We ran r²SCAN on rhombohedral B$_{6}$O$_{18}$ScSr$_{6}$Y (R$\bar{3}$) (absolute temperature 300 K) and found that its lattice thermal conductivity within one 100 nm grain (a) is 1.4 W/(m K), its lattice thermal conductivity within one 100 nm grain (b) is 1.4 W/(m K) and its lattice thermal conductivity within one 100 nm grain (c) is 1.5 W/(m K). When hexagonal ordered BaAgAs$_{0.5}$P$_{0.5}$ (P$\bar{6}$m2) (absolute temperature 600 K) is calculated with r2SCAN+rVV10, the lattice thermal conductivity within one 100 nm grain (a) is 1.3 W/(m K), the lattice thermal conductivity within one 100 nm grain (b) is 1.3 W/(m K) and the lattice thermal conductivity within one 100 nm grain (c) is 1.1 W/(m K). When NaLa6OsI12 (R-3) (at 300 K) is calculated with r2SCAN+rVV10, the lattice thermal conductivity within one 100 nm grain (a) is 0.42 W/(m K), the lattice thermal conductivity within one 100 nm grain (b) is 0.42 W/(m K) and the lattice thermal conductivity within one 100 nm grain (c) is 0.40 W/(m K). When Ga2Te5 (Cmc21) (at 300 K) is calculated with r2SCAN+rVV10, the lattice thermal conductivity within one 100 nm grain (a) is 4.3 W/(m K), the lattice thermal conductivity within one 100 nm grain (b) is 0.89 W/(m K) and the lattice thermal conductivity within one 100 nm grain (c) is 0.42 W/(m K). We ran r2SCAN+U on CoU2O6 (P321) (at 600 K) and found that its lattice thermal conductivity within one 100 nm grain (a) is 2.0 W/(m K), its lattice thermal conductivity within one 100 nm grain (b) is 2.0 W/(m K) and its lattice thermal conductivity within one 100 nm grain (c) is 2.7 W/(m K). We ran r²SCAN on orthorhombic Dy$_{2}$S$_{4}$Sr (Pnma) (absolute temperature 300 K) and found that its lattice thermal conductivity within one 100 nm grain (a) is 0.94 W/(m K), its lattice thermal conductivity within one 100 nm grain (b) is 2.6 W/(m K) and its lattice thermal conductivity within one 100 nm grain (c) is 1.2 W/(m K). We ran r2SCAN+U on La2ZnNiO6 (R-3) (at 300 K) and found that its lattice thermal conductivity within one 100 nm grain (a) is 2.0 W/(m K), its lattice thermal conductivity within one 100 nm grain (b) is 2.0 W/(m K) and its lattice thermal conductivity within one 100 nm grain (c) is 2.5 W/(m K). We ran r²SCAN on monoclinic Lu$_{2}$O$_{6}$W (P2/c) (absolute temperature 300 K) and found that its lattice thermal conductivity within one 100 nm grain (a) is 3.3 W/(m K), its lattice thermal conductivity within one 100 nm grain (b) is 3.4 W/(m K) and its lattice thermal conductivity within one 100 nm grain (c) is 3.2 W/(m K).